DFT results

the Au9Ti(010) surface (space group C2/m, no. 12) (6.0 Å thin film) was studied in HSE06 hybrid DFT, where its mean density of states in a window of roughly ±0.2 eV centred on E_F equals 0.349 states/eV per atom.
Within r2SCAN meta-GGA, the MoW6(100) surface (space group I4/mmm, no. 139) (6.3 Å thin film) (remark: doubtful: the cells may differ in a second way, such as a distortion that only some of them made, so their differences needn't come from the stated change) is found to have an E_vac − E_F of 4.0 eV.
Within HSE06 hybrid DFT, substitutional phosphorus on the tellurium site in AuSbTe (space group C2/c, no. 15) (1 out of 12) is found to have a theoretical largest energy gap near the Fermi level of 0.565 eV and a theoretical HOMO-LUMO gap of 0.000 eV.
Ba2FeO6Ti (space group Fm-3m, no. 225) was studied in r2SCAN meta-GGA, where its lattice constant a equals 7.943 Å.
Within r2SCAN meta-GGA, substitutional hafnium on the tantalum site in MoN5Ta2W2 (space group P-6m2, no. 187) (1 out of 8) (remark: doubtful: the cells may differ in a second way, such as a distortion that only some of them made, so their differences needn't come from the stated change) is found to have a c-axis length of 14.48 Å and a volume change per atom of 0.826 %.
InAlPAs (space group P2221) was studied in HSE06 hybrid DFT, where its Debye temperature from elastic constants equals 349.1 K.
the O3Sr2Zn(001) surface (space group C2/c, no. 15) (5.9 Å thin film) was studied in HSE06 hybrid DFT, where its theoretical E_g equals 3.2 eV.
Hf3NbAl8 (space group R3m) was studied in DFT (PBEsol), where its mean density of states in a window of roughly ±0.4 eV centred on E_F equals 0.428 states/eV per atom.
Within PBEsol+D3(BJ), the (11-20) surface of MgZnGa (space group P-6m2) (10.8 Å film) (remark: doubtful: it includes the strain energy of another functional's geometry) is found to have a surface energy γ of 1.4 J/m^2.
Within SevenNet-0 (machine-learned potential), MnFe5GeGa (space group Amm2) is found to have a Debye temperature from elastic constants of 325.4 K.
AlB2N3 (space group P63mc) was studied in r2SCAN meta-GGA, where its theoretical largest energy gap near the Fermi level equals 4.514 eV and its theoretical HOMO-LUMO gap equals 4.514 eV.
Substitutional silver on the zinc site (9-fold site) in Pt2Sn2Zn3 (space group P63/mmc, no. 194) (1 out of 18) was studied in PET-OMat-S (machine-learned potential), where its energy of substitution equals 0.7 eV.